Computed values

tetragonal Ru2 Sc3 Zn1 [P4/mmm, tetragonal] was studied in optPBE-vdW, where its volume equals 17.4 Å³/atom.
1T-TiS₂ (shear strain of +1.2% between the [1-100] and [11-20] directions) was studied in r2SCAN+D3(BJ) (remark: without LO-TO splitting), where its highest zone-center phonon equals 380 cm-1.